{"compound": "gas-phase reaction [AlH2F]2 → 2 AlH2F", "method": "CCSD(T)//PBE0-D3(BJ)", "remark": "not checked against measurements", "ΔH_diss(298 K) [kJ mol⁻¹]": 184.4}
{"compound": "gaseous Hf(SiCl3)Cl3", "system": "name: trichloro(trichlorosilyl)hafnium", "method": "binary-encounter-Bethe (BEB) theory on Hartree-Fock orbitals with an ωB97M-V threshold", "remark": "not checked against measurements; Hartree-Fock's electronic state may differ from DFT's", "electron-impact ionisation rate coefficient for Maxwellian electrons at kT = 2 eV [m³/s]": 3.4e-16, "electron-impact ionisation rate coefficient for Maxwellian electrons at kT = 3 eV [m³/s]": 3.5e-15, "electron-impact ionisation rate coefficient for Maxwellian electrons at kT = 5 eV [m³/s]": 2.7e-14, "electron-impact ionisation rate coefficient for Maxwellian electrons at kT = 10 eV [m³/s]": 1.6e-13}
{"compound": "clean Ru(0001)", "system": "ordered monolayer of the amine C4H11N (R-NH2 → RNH2*, R = butyl), coverage 5.29 molecules nm⁻², 1 per surface cell", "method": "rev-vdW-DF2", "gauche defect count of the molecular tails [per cell]": 0, "average number of molecule–surface bonds [per molecule]": 1, "bond distance between the adsorbate N and the surface Ru [angstrom]": 2.22}
{"compound": "octafluorocyclobutane adsorbed on bare Mo(110)", "system": "associative (non-dissociative) adsorption at 0.89 nm⁻²", "method": "rev-vdW-DF2", "remark": "the same calculation in r2SCAN+rVV10 missed its lab check", "binding energy to the surface (negative if bound) [eV]": -0.28}